InGa2BAs4 (R3m, #160), ε_biax = -2.4% in the (0001) plane, all other strains zero
functional: LDA
theoretical band-gap energy: 0.00 eV

RbKSeS (P3m1), on the lattice of CsKSeS
functional: r2SCAN50
theoretical band-gap energy: 4.43 eV

SiC (Imm2, #44), at 4 gigapascals
functional: r2SCAN
theoretical band-gap energy: 0.48 eV
experimental value: SiC (hexagonal, P63mc) at ambient pressure: band gap 2.86 eV (single crystal, 300 K, indirect, optical absorption)

Ga2PSb (Cm)
functional: HISS
theoretical band-gap energy: 1.37 eV

Nb2V3Al (R-3m, #166)
functional: optB88-vdW
theoretical band-gap energy: 0.00 eV

LaRh3Ga2 (P6/mmm, #191)
functional: LDA (VWN)
theoretical band-gap energy: 0.00 eV

Ga3NP2 (Pmm2, #25)
functional: HISS
theoretical band-gap energy: 0.64 eV

InAsS (P2_1/m, #11)
functional: LDA
theoretical band-gap energy: 0.00 eV

GaAl3As2BiSb (Cm, #8)
functional: r2SCAN50
theoretical band-gap energy: 2.91 eV

ordered Sr0.5Ca0.5Al2PtPb (Amm2, #38)
functional: HSE06
theoretical band-gap energy: 0.00 eV

ordered RbGaSi0.5Ge0.5 (P-6m2, #187), (0001) in-plane biaxial strain of +2%
functional: r2SCAN
theoretical band-gap energy: 0.33 eV

Fr2TiCl6 (Fm-3m)
functional: HSE06
theoretical band-gap energy: 3.65 eV

In2Si2S3O3 (P1, #1), [001] axis strained by +2%, remaining dimensions unchanged
functional: LDA
theoretical band-gap energy: 1.56 eV

In5Ga2As7 (I-4m2, #119)
functional: HSE06
theoretical band-gap energy: 0.48 eV

Li12Bi3Sb (Pm-3m, #221)
functional: PBEsol
theoretical band-gap energy: 0.39 eV

ordered HfPtSe3.5Te0.5 (Pm, #6)
functional: HSE12
remark: doubtful
theoretical band-gap energy: 0.42 eV

Sc6CuAuIn4 (I4/mmm, #139), (001) in-plane biaxial strain of -1.5%
functional: r2SCAN+D3(BJ)-ATM
theoretical band-gap energy: 0.00 eV

MnHgS2 (P3m1, #156), lattice parameters set to CdHgS2 values
functional: r2SCAN
theoretical band-gap energy: 0.17 eV

Cs2Pt3Se4 (Fmmm, #69)
functional: HSE06
theoretical band-gap energy: 2.29 eV

Ca3Al2As4 (C2/c, #15), (010) in-plane biaxial strain of -2.4%
functional: DSH
theoretical band-gap energy: 1.76 eV

CaPtZn2 (P4/mmm, #123)
functional: r2SCAN
theoretical band-gap energy: 0.00 eV

Ti2NbSi3 (P-6m2, #187), lattice parameters set to Ti2NbAl3 values
functional: r2SCAN
theoretical band-gap energy: 0.00 eV

VRhSn (F-43m, #216), lattice parameters set to TaRhSn values
functional: N12-SX
theoretical band-gap energy: 1.37 eV

ordered Cs1.5K0.5AuAs0.5P0.5 (Pm, #6)
functional: PBE0
theoretical band-gap energy: 2.09 eV